Calculated properties

compound; symmetry; system; method; remark; result
Si2CSn; Fmm2, orthorhombic; ε_biax = +2.4% in the (001) plane; PET-MAD-S 1.6 (machine-learned potential); -; volume 19.1 Å³ per atom
GaAl3Sb4; Pm, monoclinic; -; DFT-PBEsol; -; mean distance from the Sb site to its 4 nearest neighbours 2.665 Å
CrB-type YGe; Cmcm, orthorhombic; ε_biax = +0.8% in the (001) plane; DFT-r2SCAN; -; "longest distance from Ge to its first shell of neighbours 3.236 Å; strain normal to the (001) plane -0.486 %"
Li3YAs2; C2/m; -; WC; -; volume 17.3 Å³ per atom
GeSi3C4; P-4m2, tetragonal; [001] axis strained uniaxially by -3%; GFN1-xTB (tight binding); -; "energy relative to the unstrained cell 7.564 meV/atom; uniaxial stress, positive in tension -6.875 GPa"
BaPtPb3; I4mm, tetragonal; -; DFT-PBEsol; -; formation energy -0.47 eV per atom
NbVMo2; F-43m; -; DFT-r2SCAN; doubtful: two programs disagree under PBEsol; electron-phonon coupling constant λ 0.318
NbTa2Mo; Fm-3m, cubic; -; DFT-PBEsol; -; volume 16.9 Å³ per atom
Al3GaS3Se3; R3, rhombohedral; -; HSE12s; -; computed band gap 2.10 eV
NaLi2O9; Imm2, orthorhombic; -; DFT-r2SCAN; -; density of states within about 0.4 eV of the Fermi level 0.250 states/eV per atom
NaZnCl3; R-3, rhombohedral; in the unit cell of NaMnCl3; DFT-HSE06; -; "mean distance to the nearest neighbour 2.538 Å; mean distance from the Zn site to its 6 nearest neighbours 2.514 Å"
VGeAs; I4mm; -; DFT (LDA); -; "density of states within about 0.2 eV of the Fermi level 0.555 states/eV per atom; mean Fermi velocity 3.570 10⁵ m/s"
InGa2AlAs4; Pmm2, orthorhombic; ε_biax = +1.6% in the (001) plane; r2SCAN+D3(BJ); -; "energy relative to the unstrained cell 4.049 meV/atom; mean in-plane stress, positive in tension 1.675 GPa"
AlB2-type CaSi2; -; pressure: 2.5 GPa; MACE-MPA-0 (machine-learned potential); -; lowest optical phonon at the zone centre (negative if imaginary) -40.71 cm⁻¹
Hf2NiGa3; R-3m, rhombohedral; -; WC; -; density of states within about 0.4 eV of the Fermi level 0.735 states/eV per atom
Ge3C; R3m, rhombohedral; -; optB88-vdW; -; density of states within about 0.2 eV of the Fermi level 0.131 states/eV per atom